formula & space group & case & theory & remark & arsenic-75 quadrupolar coupling constant C_Q [MHz] & net spin within the atom's Voronoi cell [electrons] \\
\hline
zinc-blende GaAs & F-43m & W on Ga's site, charge 0, spin 1/2, about D2d symmetry, nucleus: As with 4 Ga at 2.45 to 2.46 Å, 4.7 Å from the atom with the most spin, mean of 4 alike & r2SCAN on HSE06 geometries & the ground state is unsure & -3.29 & 0.000 \\